Q: What does r2SCAN+rVV10 give for the band of the antisymmetric Si-H stretch of SiH3 bonded to Ge (2 modes per cell) at the reacting site after the step SiH3Cl(g) → SiH3* + Cl* (at neighbouring atoms of two dimers in one row (bare Ge and bare Ge)) on otherwise hydrogen-saturated 2×1 silicon (001) surface (computational cell 2.4 nm² in area) (remark: not checked against measurements; this method's intensities are noisy on Si and Ge, and weak ones by twofold or more; the product may have lower forms)?
A: The surface-normal component of the infrared intensity per cell is 8.8 km/mol.

Task: estimate the r2SCAN+rVV10 result for the band of the Si-O stretch of OH bonded to Hf and Si (mixed with the motion of the slab's own bonds; one mode per cell) at the reacting site after the step Hf-O-H* + HfCl4 → Hf-O-HfCl3* + HCl (earlier: HfCl4 binds at O-H and loses Cl as HCl, then H2O replaces the grafted group's Cl with OH, releasing HCl (three times)) on α-cristobalite SiO₂(101) surface with 4.9 single silanol groups per nm² (computational cell 1.6 nm² in area) (remark: not checked against measurements; the product may have lower forms; less sure, as it couples to atoms that were held).
Answer: surface-normal component of the infrared intensity per cell 8.2 km/mol